Calculated properties

Calculations on Ce substituting for Nb (site 2 of 2) in BiNbO4 (P-1) (1 in 4) with N12 yield a net spin moment of the cell of 0.968 μB and a largest spin moment on one atom of 0.150 μB.

Calculations on Sn substituting for Bi in BaPd4Bi2 (P42/mnm) (1 in 8) with r2SCAN yield a substitution energy of -0.35 eV.

Calculations on neutral V_Zn (site 2 of 3) in BaPtZn₄ (Pmma) (24-atom supercell) with optPBE-vdW yield a density of states within about 0.4 eV of the Fermi level of 0.472 states/eV per atom.

Calculations on Si_B (site 1 of 2) in BS₂ (P2₁/c) (1 out of 16) with r2SCAN+D3(BJ)-ATM yield a net spin moment of the cell of 1 μB and a largest spin moment on one atom of 0.135 μB.